Calculated properties

optB88-vdW//rev-vdW-DF2 predicts that an adsorbed layer of ethylbenzene (PhEt) molecules on the (10-11) face of Ru (1.59 nm² cell, PhEt: ethylbenzene) (remark: not checked against measurements) has an adsorption energy per adsorbate averaged over the adlayer, 0.6 per square nanometre, negative if bound of -2.59 eV, an adsorption energy per adsorbate averaged over the adlayer, 1.3 per square nanometre, negative if bound of -2.53 eV, an adsorption energy per adsorbate averaged over the adlayer, 1.9 per square nanometre, negative if bound of -2.45 eV and an adsorption energy per adsorbate averaged over the adlayer, 2.5 per square nanometre, negative if bound of -2.30 eV.